According to Boltzmann equation in PET-OMat, on a structure that the potential relaxed and DFT didn't, Cs$_{2}$Ni$_{2}$(SeO$_{4}$)$_{3}$ [No. 198] (temperature: 300) has a mean width of the phonons, as a share of their frequency, at 300 K by the Boltzmann equation in a learned potential of 5.87 %, a share of the lattice thermal conductivity that is tunnelling between modes at 300 K by the Boltzmann equation in a learned potential of 49.90 %, a share of the heat-carrying phonons' scattering that is by four-phonon collisions at 300 K by the Boltzmann equation in a learned potential of 13.8 % and a free path beyond which half of the heat is carried at 300 K by the Boltzmann equation in a learned potential of 14.0 nm.